With HSE06, we obtain for interstitial Pd in 3C-SiC in F-43m (remark: further charges may be stable) a zero-phonon line (ZPL) for electron capture at q = +1 of 1.30 eV, a relaxation energy for electron capture in charge state +1 of 0.52 eV, an average phonon energy ⟨ħω⟩ for electron trapping at a defect of charge +1 of 59 meV, a classical activation energy for non-radiative electron capture by a centre of charge +1 of 0.30 eV, a peak photon energy emitted if electron capture by the +1 charge state is radiative of 0.79 eV and an emission FWHM at room temperature for electron capture in charge state +1 of 0.46 eV.